At the HSEsol level, Sc17GaTe9S18 (Imm2) shows a calculated band gap with spin-orbit coupling of 1.13 eV, a density of 3.89 g/cm³ and an energy above competing phases of 65 meV/atom.